Computed values

Within DD-r2SCANH with spin-orbit coupling, Sr<sub>6</sub>YAl(BO<sub>3</sub>)<sub>6</sub> in #148 is found to have a bandgap difference (lowest direct − fundamental, DD-r2SCANH) of 0.02 eV. A neutral Te vacancy in Ca3GeTe4 in R3m was studied in r2SCAN+rVV10, where its vacancy-induced change in total magnetic moment equals 0.00 Bohr magnetons. TiV<sub>2</sub>MoO<sub>10</sub> in #4 was studied in r2SCAN+rVV10, where its Young's modulus E equals 85 GPa. Within r2SCAN+rVV10, NiPdP<sub>4</sub> in #14 is found to have an elastic shear modulus of 107 GPa and a Young's modulus E of 261 GPa.